Calculated properties

According to DFT (r2SCAN), CdZn2Te3 (space group Cmc2_1, No. 36) has a me* of 0.11 m_0.
According to DFT (PBEsol), the (100) surface of HfPd2Cu (space group I4/mmm) (7.9 Å film) has a calculated energy gap of 0.00 eV.
At the rev-vdW-DF2 level, P substituting for Te (PTe) (site 3 of 3) in Pt5Se7Te3 (space group P1, No. 1) (1 in every 6 substituted) shows an electronic DOS in a window of about ±0.4 eV centered on the Fermi energy of 0.273 states/eV per atom.
According to HISS, the Pb5CdS6 (0 1 0) surface (space group C2/m, No. 12) (film 18.5 angstroms in thickness) has an electron affinity χ of 3.63 eV.